Crystal; Symmetry; System; Theory; Remark; Result; experiment
WMoSe4; Pmma; -; PET-OMat-S+D3(BJ) (machine-learned potential); -; atomic volume 19.9 Å^3/atom; -
monoclinic Li2MnFeV2O8; C2/m, no. 12; -; r²SCAN; -; magnetization M 0.64 μ_B/atom; -
monoclinic LiNiO2(100); C2/m, no. 12; 4.7 Å slab; LDA; doubtful: it includes the strain energy of another functional's geometry; surface energy γ 1.42 J m⁻²; -
monoclinic ordered MgSe0.5S0.5; Cm, no. 8; -; HSE06@PBE; -; theoretical bandgap energy 3.94 eV; -
trigonal Ga3AsSb2(11-20); P3m1, no. 156; 8.6 Å slab; PBE; -; ionization energy 4.68 eV; -
InGa3Se4; P3m1; Te substituting for Se (site 3 of 4), 1 in 16; PBE+D3(BJ); -; "unit-cell edge length a 3.848 Å; lattice constant c 16.17 Å; mean dopant–neighbour distance over the 3 closest atoms 2.781 Å; lattice volume change on a per-atom basis 1.445 %"; -
orthorhombic NiSi(010); Pmmn, no. 59; 11.5 Å slab; PBE; -; density of electronic states g(E) within roughly 0.2 eV on either side of the Fermi level 0.348 states/eV per atom; -
anatase (TiO2); -; -; r2SCAN+rVV10; -; enthalpy of formation -3.38 eV per atom; formation enthalpy = -938.7 kJ/mol (anatase, 298.15 K)
monoclinic Pb4Sn2S4TeSe; C2, no. 5; -; PBE; -; enthalpy of formation -0.47 eV per atom; -
AgCuCl2; P3m1; (11-20) surface, 3.9 Å film; PBE; -; "average nearest-neighbor distance ⟨dNN⟩ 2.278 Å; film thickness (nucleus to nucleus) 2.651 Å; minimum nearest-neighbour distance 2.203 Å"; -
TiSiO4; P321; Ga substituting for Si, 1 in 6; PBEsol; doubtful: the moment doesn't fit the electron count, so bands are partly filled on this k-mesh; "theoretical width of the largest electronic gap close to EF 3.483 eV; theoretical E_gap (HOMO-LUMO) 0.000 eV"; -
CdCl2; -; 2D sheet; LDA; -; E_vac − E_CBM 4.25 eV; -
AlIn3P4; P-43m; neutral P interstitial, 32-atom cell, from the pure elements; RPBE; doubtful: it includes the strain energy of another functional's geometry; formation enthalpy 3.53 eV; -
monoclinic ordered Hf0.6Zr0.4N; C2/m, no. 12; C_N defect (site 2 of 3), 1 out of 15; r²SCAN; -; "unit-cell edge length a 5.575 Å; b-axis lattice constant 3.224 Å; lattice constant c 13.31 Å; mean dopant–neighbour distance over the 6 closest atoms 2.253 Å; lattice volume change on a per-atom basis 0.577 %"; -
fluorite-type NiSi2(111); -; 18.7 Å slab; r²SCAN; -; density of electronic states g(E) within roughly 0.2 eV on either side of the Fermi level 0.281 states/eV per atom; -
TaSi3C2Ge2; P3m1; -; r²SCAN; doubtful: it includes the strain energy of another functional's geometry; enthalpy of formation 0.34 eV per atom; -
Si2GeSn; P3m1; (11-20) surface, 6.2 Å film, hydrogen-capped; PBEsol; -; theoretical Eg^dir 2.305 eV; -
rhombohedral MgAl; R-3m, no. 166; -; PBEsol; -; "density of electronic states g(E) within roughly 0.2 eV on either side of the Fermi level 0.415 states/eV per atom; average electron speed at the Fermi level 11.84 10⁵ m/s"; -
monoclinic Ba3LaAs2; C2/m, no. 12; Pb_As defect, 1 out of 10; PBEsol; -; substitution energy E_sub 1.35 eV; -
rhombohedral CaMg4O5; R-3m, no. 166; -; PBEsol; -; enthalpy of formation -2.82 eV per atom; -
AuNiSb2; P-3m1; (11-20) surface, 6.3 Å film; PBE; -; E_vac − EF 4.65 eV; -
rhombohedral AgTaO3; R-3c, no. 167; Ti_Ta defect, 1 out of 8; r2SCANh; -; "theoretical width of the largest electronic gap close to EF 2.584 eV; theoretical E_gap (HOMO-LUMO) 0.000 eV; M_tot per cell 1 μB; maximum site-projected spin moment 0.076 μB"; -
rhombohedral InGaPAs; R3m, no. 160; neutral P_Ga defect, supercell size: 28 atoms, reference: pure elements; PET-OMAD-S (machine-learned potential); -; formation enthalpy 2.03 eV; -
fcc Li(110); -; 7.6 Å slab; PBE; -; density of electronic states g(E) within roughly 0.2 eV on either side of the Fermi level 0.482 states/eV per atom; -